Simulation summary

Crystal & Space group & Case & Theory & Remark & Surface energy per unit area [J m-2] \\
\hline
BaSn₅Te₆ & C2/m, #12 & (010) surface plane, 13.6 Å thick layer & SevenNet-0 (machine-learned potential) & - & 0.21 \\
K2NiF4-type potassium tetrafluorocobaltate(II) & - & (001) surface plane, 13.0 Å thick layer & MS-B86bl & doubtful: it includes the strain energy of another functional's geometry & 0.10 \\
HgZn₂S₂Se & R3m, #160 & (112̄0) surface plane, 3.9 Å thick layer & DFT-PBEsol & - & 0.22 \\
Ag₂GeS₂Te & Imm2, #44 & (010) surface plane, 17.8 Å thick layer & DFT-PBEsol & - & 0.27 \\
CdSnAsSb & Cc, #9 & (010) surface plane, 13.4 Å thick layer & HSEsol & doubtful: it includes the strain energy of another functional's geometry & 0.53 \\
CaMg6Zn6 & P6/mmm & (10-11) surface, 8.4 Å film & PET-OMAD-S (machine-learned potential) & - & 0.86 \\
LiSb3O4Cl2 & Amm2 & (110) surface, 3.7 Å film & DFT-HSE06 & - & 0.26 \\
Y₆PdBi₂ & P6̄2m, #189 & (101̄0) surface plane, 7.2 Å thick layer & r2SCAN+D3(BJ)-ATM & - & 0.99 \\
Hf₄NbZn₅ & P4/mmm, #123 & (101) surface plane, 13.0 Å thick layer & r2SCAN+SOC & doubtful: it includes the strain energy of another functional's geometry & 2.08 \\
Hf₃ZrBi₂P₂ & P3m1, #156 & (112̄0) surface plane, 3.8 Å thick layer & PET-OMAD-S (machine-learned potential) & - & 1.18 \\
PdPtGe & I4̄m2, #119 & (100) surface plane, 6.0 Å thick layer & DFT-r2SCAN & - & 1.24 \\
CrB-type YSi & Cmcm & (001) surface, 5.7 Å film & DFT-PBEsol & - & 1.45 \\